formula	system	method	remark	result
GaMe3 adsorbed on bare anatase TiO2(001)	intact molecule, surface coverage 0.78 nm^-2	rev-vdW-DF2//r²SCAN+rVV10	not checked against measurements; partly dissociated, with a bond stretched by over 18%; the real surface's reconstruction is left out; the surface is metastable, as it has a lower form; a bond of the surface opens	binding energy to the surface (negative if bound) -1.45 eV
the reaction RhCl(PF3)2* → Rh(PF3)2* + Cl* on Rh(211) precovered with 7.9 O per nm²	1.78 nm² cell	optB88-vdW//rev-vdW-DF2	the same calculation in rev-vdW-DF2 missed its lab check on clean surfaces' barriers; the barrier may be far too high, as the path may not begin at the reactant's lowest pose; the saddle has no imaginary mode on a rigid slab; the layer rearranges into a higher form than its reference, and a lower one may exist	transition-state energy relative to the gas-phase reactant -2.09 eV